{"compound": "AlGaP2", "space_group": "P4/mmm", "method": "DFT (PBE)", "density of states within about 0.4 eV of the Fermi level [states/eV per atom]": 0.409}
{"compound": "zirconium molybdenum nitride ZrMoN2", "space_group": "P-6m2, hexagonal", "system": "neutral C(i), 32-atom simulation cell", "method": "DFT-LDA", "density of states within about 0.4 eV of the Fermi level [states/eV per atom]": 0.431}